Calculated properties

Q: What does r2SCAN+rVV10 give for NH3 adsorbed on a full inhibitor layer of acetylacetone (enol) (bound by Hacac → C5H7O2* + ½ H2; 2.5 per nm²) on clean ruthenium (0001) surface (slab cell with a surface area of 1.57 nm²)?
A: The minimum interatomic distance between N of the adsorbed molecule and Ru of the substrate surface is 2.19 Å, the minimum interatomic distance between H of the adsorbed molecule and O of the substrate surface is 1.76 Å, the minimum interatomic distance between N of the adsorbed molecule and H of the substrate surface is 2.31 Å and the net molecular charge in the adsorbed state (Bader partitioning) is 0.15 e.

Q: What does r2SCAN+rVV10 give for aniline adsorbed on clean (110) surface of RuO2 (slab cell with a surface area of 1.18 nm²) (remark: r2SCAN+rVV10's magnetism here may be an artefact)?
A: The minimum interatomic distance between N of the adsorbed molecule and Ru of the substrate surface is 2.20 Å, the minimum interatomic distance between H of the adsorbed molecule and O of the substrate surface is 2.05 Å and the net molecular charge in the adsorbed state (Bader partitioning) is 0.30 e.